Simulation summary

HBr on clean InP(110), coverage 0.68 per nm², intact by HSE06-D3//r2SCAN+rVV10 (remark: the same calculation in r2SCAN+rVV10 missed its lab check; at best metastable, as a reacted form is lower in r2SCAN+rVV10) => adsorption energy (negative if bound) -0.49 eV
gaseous 4-MeOC6H4NH2, name: 4-methoxyaniline by PBE0-D3(BJ)//ωB97X-D3(BJ) => vertical ionization energy 7.26 eV, adiabatic ionization energy 6.86 eV
the gas-phase dissociative electron attachment e⁻ + ZnCpEt → ZnCp⁻ + C2H5 by r2SCAN-D4//ωB97X-D3(BJ) (remark: not checked against measurements) => thermochemical threshold energy at 0 K 0.86 eV
a shorted capacitor of polar (Pca21) Hf0.5Zr0.5O2 (001) between Zr-ended ZrN(111) electrodes, 8 cation planes thick, ordered alloy, rock-salt ZrN strained to fit the film, abrupt single-domain model, polarization counted from cubic fluorite by PBEsol with a finer k-mesh on r2SCAN+rVV10 geometries (remark: the same calculation in HSE06 missed its lab check; the electrode is strained by up to 6.7%; a band edge is near the Fermi level in r2SCAN+rVV10, so carriers may spill into the film) => electron barrier (interface that the polarization points away from) 0.74 eV, electron barrier (interface that the polarization points toward) 0.19 eV, hole barrier (interface that the polarization points away from) 3.27 eV, hole barrier (interface that the polarization points toward) 3.83 eV
wurtzite AlN with Ca on 16.7% of the cation sites and Ti on 16.7% of the cation sites, (0001) film at -1% biaxial strain, one quasi-random Al32Ca8Ti8N48 cell by r2SCAN meta-GGA (remark: the same calculation in r2SCAN+rVV10 missed its lab check) => optical permittivity perpendicular to c 5.13, optical permittivity along c 5.32
a-InGaZnO4 at a low density of 5.53 g/cm³, O atom (neighbours Ga at 1.91 Å (which has 5 O), Zn at 1.92 Å (4 O), In at 2.13 Å (5 O)), defect-free, quenched sample 2 by r2SCAN ΔSCF (remark: not checked against measurements; a learned potential made the glass) => core-level O 1s binding-energy shift (relative to its element's mean in the defect-free film) -0.57 eV
amorphous HfO2 surface with an OH density of 6.7 nm⁻², reaction O-H* + HfCp(NMe2)3 → O-Hf(C5H5)(NMe2)2* + HNMe2 (HfCp(NMe2)3 = (cyclopentadienyl)tris(dimethylamido)hafnium), 1.19 nm² cell by optB88-vdW//r2SCAN+rVV10 (remark: r2SCAN+rVV10 missed its lab check on barriers; a lower path may exist; includes a rearrangement of the surface; one patch of a glass that a learned potential made) => activation barrier (from the adsorbed state) 0.02 eV
gas-phase reaction MnI2 → MnI + I by ωB97M-V//PBE0-D3(BJ) => bond dissociation enthalpy at 298 K 311.3 kJ/mol, Gibbs energy of reaction at 298 K and 1 bar 273 kJ/mol, Gibbs energy of reaction at 500 K and 1 bar 246 kJ/mol, Gibbs energy of reaction at 700 K and 1 bar 218 kJ/mol
clean (110) surface of NiAl, Cl atom (bonded to Si; one of 2 alike) of intact adsorbed SiH2Cl2, coverage 1.08 per nm² by r2SCAN ΔSCF on r2SCAN+rVV10 geometries (remark: its lab check passed, but had no case like this; partly dissociated, with a bond stretched by over 18%) => core-level Cl 2p3/2 binding energy (from the Fermi level, calibrated to one measured line) 199.19 eV
polar Pca2₁ Hf0.5Zr0.5O2 with cation-site fractions of 12.5% Sc and 12.5% Nb, stress-free, one quasi-random Hf12Zr12Sc4Nb4O64 cell, uniform polarization reversal with the polar and spacer layers swapping roles by r2SCAN+rVV10 (remark: another path to the same state is lower) => volume per cation site (at the transition state) 35.09 Å³, theoretical band gap (at the transition state) 3.87 eV
Hf(NMe2)4 adsorbed on fluorinated monoclinic ZrO2(-111), with 18.0 F per nm², coverage 0.75 per nm², intact by r2SCAN+rVV10 (remark: the surface is metastable, as it has a lower form; a bond of the surface opens) => deformation energy of the surface 1.99 eV, deformation energy of the adsorbate 2.17 eV, interaction energy of the deformed adsorbate and surface -6.68 eV, nonlocal dispersion term of the adsorption energy -0.97 eV
organosilica glass (SiCOH) with equimolar CH3 and Si (model composition Si22C22O33H66), one Ar atom, at one cell's lowest site, centred 2.87 Å from the nearest atom of the undisturbed glass, closest contact Ar to H 2.94 Å by r2SCAN on r2SCAN+rVV10 geometries (remark: not checked against measurements; the glass is a bond-switching model) => solution energy (from the free gas, negative if bound) -0.05 eV
interstitial H in amorphous In-Ga-Zn oxide (In:Ga:Zn = 5:1:6), mean over sites by r2SCAN meta-GGA (remark: a learned potential made the glass; not checked against measurements; leaves out levels buried in the valence band, so may be too shallow; some of its traps are shallow in r2SCAN, and may ionise in a larger cell) => filled Kohn-Sham defect level relative to the conduction band minimum (charge -1, as a hydroxyl beside two trapped electrons) -0.14 eV
interstitial F in amorphous Ga-Zn oxide (Ga:Zn = 2:1), at a site where it rests at charge -1 as a fluoride ion, with F bonded to Zn at 1.97 Å, Zn at 2.01 Å, Fermi level at the conduction band minimum, against ½F2 by HSE06 hybrid DFT (remark: a learned potential made the glass; not checked against measurements; one site in one model) => formation energy (charge -1) -3.85 eV
van der Waals heterostructure of monolayer ZrSe2 on polar monolayer Ga2Se3 (α-In2Se3 structure), 1×1 on 1×1 cells, the polar layer strained to fit, the polar layer's dipole away from ZrSe2, which lies on its sixfold side by r2SCAN+rVV10 (remark: not checked against measurements) => valence band edge of ZrSe2 relative to the vacuum below the polar layer -4.744 eV, conduction band offset (ZrSe2's edge minus the polar layer's) -0.292 eV, conduction band edge of ZrSe2 relative to the vacuum below the polar layer -3.942 eV
amorphous InGaZnO_x (In/Ga/Zn molar ratio 10/1/1), O atom (bonded to 2 In and 1 Ga; 3.14 Å from the defect) at an O vacancy (charge +2; the missing O was bonded to 3 In; nearest metals In at 2.4 Å, In at 2.6 Å, In at 2.9 Å, In at 2.9 Å and Zn at 3.2 Å) by r2SCAN meta-GGA (remark: not checked against measurements; a learned potential made the glass; without the cell's charged background, about 0.2 eV higher per unit of positive charge; with the core hole its sign may differ) => initial-state O 1s binding-energy shift (relative to its element's mean in the defect-free film) 0.53 eV, initial-state O 1s binding-energy shift (relative to the same atom without the defect) 0.28 eV